Computed values

Crystal & Space group & Functional & Remark & net magnetic moment μ [μB/atom] \\
\hline
monoclinic KNO$_2$ (potassium nitrite) & Cm & r²SCANh & - & 0.00 \\
monoclinic Zr$_6$As$_2$O & C2/m & r²SCAN & - & 0.00 \\
Cd2GeSe4 & Pmn21 & HSEsol & - & 0.00 \\
Lu6MnSn2 & P-62m & r²SCAN & - & 0.02 \\
cubic RhSCl & F$\bar{4}$3m & r²SCAN+rVV10 & - & 0.00 \\
tetragonal CuAl$_2$O$_4$ (copper aluminate) & I4$_1$/amd & r²SCAN & - & 0.00 \\
monoclinic CuNiTe$_2$O$_8$ & P2$_1$/c & r²SCAN & - & 0.00 \\
Na2O2 & I-4m2 & r²SCAN & - & 0.00 \\
hexagonal CeIr$_3$B$_2$ & P6/mmm & r²SCAN & the magnetic order is undecided & 0.14 \\
orthorhombic Er$_3$O$_4$I & Cmcm & PBE & 4f moments left out & 0.00 \\
perovskite potassium iron(II) fluoride & - & r²SCAN & - & 0.00 \\
tetragonal MnFe$_2$O$_3$ & P$\bar{4}$m2 & r²SCAN+U & - & 0.00 \\